DFT results

bare tetragonal SrTiO3(001), TiO2-ended, ordered monolayer of the amine C12H27N (R-NH2 → RNH2*, R = dodecyl), surface density 4.95 molecules per nm², 3 in each cell
functional: rev-vdW-DF2
remark: this kind of calculation missed its lab check
ML thickness (top atom of uncoated substrate to top atom of film, leaving out H): 15.7 angstrom